DFT results

Ba$_{2}$Ca(BO$_{3}$)$_{2}$ (C2/m)
functional: DFT (r2SCAN)
average linear coefficient of thermal expansion (CTE) at 100 K: 7.9 ×10⁻⁶ K⁻¹
average linear coefficient of thermal expansion (CTE) at 200 K: 11.5 ×10⁻⁶ K⁻¹
average linear coefficient of thermal expansion (CTE) at 300 K: 12.8 ×10⁻⁶ K⁻¹
average linear coefficient of thermal expansion (CTE) at 400 K: 13.4 ×10⁻⁶ K⁻¹
average linear coefficient of thermal expansion (CTE) at 500 K: 13.8 ×10⁻⁶ K⁻¹
average linear coefficient of thermal expansion (CTE) at 700 K: 14.2 ×10⁻⁶ K⁻¹

pyrite-type MnSe$_{2}$
functional: r²SCAN+SOC
Mn orbital moment for magnetization along the c axis: 0.015 μB
Se orbital moment for magnetization along the c axis: -0.001 μB
Mn orbital moment for magnetization along the b axis: 0.013 μB
Se orbital moment for magnetization along the b axis: -0.003 μB

Cs$_{6}$Au$_{2}$IBr$_{3}$ (C2/m), Mössbauer signal from 197Au nuclei
functional: r²SCAN+rVV10
Au Mössbauer ΔE$_{Q}$: 0.09 mm/s
EFG V$_{zz}$ (Au): 0.77 ×10²¹ V/m²
η$_{Q}$(Au): 0.79

CaCuO$_{2}$ (P2$_{1}$/m)
functional: r²SCAN shifted to the HSE06 gap
Abbe coefficient: 6.9

Zn$_{3}$(AsO$_{4}$)$_{2}$ (P2$_{1}$/c), Co$_{Zn}$, site 2a at 0 0 0
functional: r²SCAN with HSE06 band edges
remark: further charges may be stable
classical barrier for nonradiative electron capture in the +1 charge state: 0.98 eV

BaGa2GeSe6 (P1)
functional: r²SCAN+rVV10
Ba rms displacement from equilibrium along a, ⟨u_a²⟩^(1/2), at 298 K: 0.157 Å
rms displacement u$_{rms}$ of Ba along [010] at T = 298 K: 0.159 Å
rms vibrational amplitude of barium in the c direction at 298 K: 0.155 Å
Ga rms displacement from equilibrium along a, ⟨u_a²⟩^(1/2), at 298 K: 0.114 Å
rms displacement u$_{rms}$ of Ga along [010] at T = 298 K: 0.108 Å
rms vibrational amplitude of gallium in the c direction at 298 K: 0.107 Å

Ni$_{2}$AuZn$_{3}$ (P4/mmm)
functional: DFT (r2SCAN)
EFG V$_{zz}$ (Au): 14.8 ×10²¹ V/m²
η$_{Q}$(Au): 0.00

Cr$_{2}$Rh$_{5}$Ir (Amm2)
functional: DFT (r2SCAN)
EFG V$_{zz}$ (Ir): 2.62 ×10²¹ V/m²
η$_{Q}$(Ir): 0.44
absolute value of eQV_zz/h at the iridium nucleus: 51.8 MHz
highest nuclear quadrupole resonance frequency of iridium: 26.7 MHz

chalcostibite-type CuSbSe$_{2}$
functional: r²SCAN+SOC
remark: The undoped crystal's own electrons and holes change the coefficient by 10 μV/K or more up to 10¹⁸ per cm³ at 600 K and up to 10²⁰ at 900 K, and the second set's often at heavier doping and lower temperature too. Those values, of which some even have their sign reversed, hang on the gap, and on giving electrons and holes the same relaxation time. r2SCAN usually makes a gap too narrow
intrinsic c-axis thermopower at 300 K: -767 μV K⁻¹

La$_{6}$GeN$_{4}$ (Cmcm)
functional: DFT (r2SCAN)
total magnetic moment per atom: 0.00 μB per atom

Tl$_{8}$HgO$_{4}$ (C2/m)
functional: r²SCAN+rVV10
EFG V$_{zz}$ (Hg): -5.46 ×10²¹ V/m²
η$_{Q}$(Hg): 0.53
absolute value of eQV_zz/h at the mercury nucleus: 51.1 MHz
highest nuclear quadrupole resonance frequency of mercury: 26.7 MHz

chalcopyrite CaGeN$_{2}$(001)/cubic Cu$_{3}$VS$_{4}$(100) stack
functional: r²SCAN+rVV10
W$_{sep}$: 0.94 J/m²
interfacial dipole: -1.27 eV